Calculated properties

At the r2SCAN+rVV10 with HSE06 band edges level, Pt(111) on a fluorite-type SrF2(110) substrate shows an Ec − EF at the interface of 5.07 eV. At the r2SCAN+rVV10 with HSE06 band edges level, ErSb(100) [Fm-3m]/Mg2SiO4(100) [Pnma] (remark: this method failed a lab check: a barrier's change between two metals on one substrate; 4f levels left out) shows an Ec − EF at the interface of 2.59 eV and an EF − Ev at the interface of 4.19 eV. According to r2SCAN+rVV10 with HSE06 band edges, Bi(0001) on a fluorite-type CaF2(111) substrate has an Ec − EF at the interface of 3.90 eV. According to r2SCAN with hybrid band edges, amorphous Ga0.5Si0.5O1.5N0.17 on Si (remark: a learned potential made the glass; this method failed its lab check) has a conduction-edge offset (Ga0.5Si0.5O1.5N0.17 minus Si) of 0.881 eV and a valence-edge offset (barrier for holes from Si into Ga0.5Si0.5O1.5N0.17) of 4.36 eV. At the r2SCAN+rVV10 with HSE06 band edges level, Ra(111) [Im-3m]/SrSiO3(10-1) [C2/c] (remark: this method failed a lab check: a barrier's change between two metals on one substrate) shows an Ec − EF at the interface of 0.67 eV and an EF − Ev at the interface of 5.79 eV. According to r2SCAN+rVV10 with HSE06 band edges, Be(10-10) [P63/mmc]/CaIr2P2(10-10) [P3221] (remark: this method failed a lab check: a barrier's change between two metals on one substrate) has an Ec − EF at the interface of 0.50 eV and an EF − Ev at the interface of 0.17 eV. According to r2SCAN with HSE06 band edges, a Mg/CdS(000-1) stack (remark: this method failed a lab check: a barrier's change between two contacts on one III–V crystal; this method failed a lab check: a barrier's change between two nitrides or other such compounds on Si or Ge) has an Ec − EF at the interface of 0.01 eV and an EF − Ev at the interface of 2.15 eV. According to r2SCAN with HSE06 band edges, PdH on InGaP2(110) (remark: this method failed its lab check) has an Ec − EF at the interface of 0.95 eV and an EF − Ev at the interface of 0.78 eV. At the r2SCAN with HSE06 band edges level, a PtIn2/AlGaN2(000-1) stack (remark: this method failed its lab check) shows an Ec − EF at the interface of 2.91 eV and an EF − Ev at the interface of 1.27 eV. At the r2SCAN with HSE06 band edges level, a ScPt/ZnSe(110) stack (remark: this method failed its lab check) shows an Ec − EF at the interface of 0.95 eV and an EF − Ev at the interface of 1.34 eV. According to r2SCAN with HSE06 band edges, NbN on AlAs(001) (remark: this method failed a lab check: a barrier's change between two contacts on one III–V crystal; this method failed a lab check: a barrier's change between two nitrides or other such compounds on Si or Ge) has an Ec − EF at the interface of 0.97 eV and an EF − Ev at the interface of 1.03 eV. At the r2SCAN with HSE06 band edges level, a Ta3Sb/3C-SiC(110) stack (remark: this method failed its lab check) shows an Ec − EF at the interface of 0.36 eV and an EF − Ev at the interface of 1.87 eV.